DFT results

At the DD-RSH-CAM level, a niobium self-interstitial (Nb_i) in T-yttrium orthoniobate shows a transition level ε(5+/3+) measured from the VBM of 3.49 eV, a transition level ε(5+/3+) measured down from the CBM of 3.14 eV, a transition level ε(3+/2+) measured from the VBM of 3.91 eV, a transition level ε(3+/2+) measured down from the CBM of 2.73 eV, a transition level ε(2+/+) measured from the VBM of 4.11 eV and a transition level ε(2+/+) measured down from the CBM of 2.52 eV.

At the r2SCAN+U level, the (001) surface of MgGaVO4 (space group Imma) (ending in Ga over V2O4, from the bulk band edges) shows an E_vac − E_CBM of 3.37 eV.

At the r2SCAN level, a (0 0 1)-oriented Ti2Pt2AlSb surface (space group I-42d) (terminated by a half layer of Pt, with Ti2AlSb beneath) shows a surface energy of 2.11 J m-2.

According to r2SCAN, a dilute Nb solute in D022 TiAl3 (space group I4/mmm) (remark: it replaces Ti) has a solution energy at the solubility limit of 0.01 eV and a solute relaxation volume of 0.5 Å³ per solute atom.

According to r2SCAN, a (01-12)-oriented Fe3AlGe surface (space group R-3m) (FeAl-terminated, with 2 Fe beneath) has a μ_loc (topmost Fe atoms) of 2.70 Bohr magnetons.

According to r2SCAN, the (112) surface of Ca3Pd7Si4 (space group C2/m) (ending in PdSi2 over Pd) has an E_vac − EF of 3.80 eV.

At the r2SCAN level, the (110) surface of Sr6NbO8 (space group Fm-3m) (ending in half a plane of Sr over 2 O) shows a vertical relaxation of surface strontium (negative towards the centre of the slab) of -0.14 Å.

According to HSE06, an oxygen-site vacancy (VO) in periclase (magnesium monoxide) has a transition level ε(2+/+) measured from the VBM of 2.56 eV, a transition level ε(2+/+) measured down from the CBM of 3.98 eV, a transition level ε(+/0) measured from the VBM of 3.78 eV and a transition level ε(+/0) measured down from the CBM of 2.76 eV.